{"formula": "bare Ru(0001)", "case": "surface Ru atom (bonded to H and 9 Ru, and to C of the adsorbate; level with the adsorbate-free surface's top heavy atom) beside intact adsorbed CH2, coverage 0.99 per nm²", "xc": "r2SCAN+rVV10", "bond length Ru-H [Å]": 1.80, "shortest bond length Ru-Ru [Å]": 2.58, "longest bond length Ru-Ru [Å]": 2.79, "bond length Ru-C (to the adsorbate) [Å]": 2.14}
{"formula": "clean RuAl(110) surface", "case": "surface Ru atom (bonded to H, 6 Al and 4 Ru, and to Si of the adsorbate; 0.1 Å above the adsorbate-free surface's top heavy atom) beside reacted SiHMe3 (split into C2H6Si (on Ru), H (on Ru) and CH3 (on Ru)), coverage 1.00 per nm²", "xc": "r2SCAN+rVV10", "remark": "other products may be lower", "bond length Ru-H [Å]": 1.65, "shortest bond length Ru-Al [Å]": 2.57, "longest bond length Ru-Al [Å]": 2.68, "shortest bond length Ru-Ru [Å]": 2.98, "longest bond length Ru-Ru [Å]": 3.06, "bond length Ru-Si (to the adsorbate) [Å]": 2.40}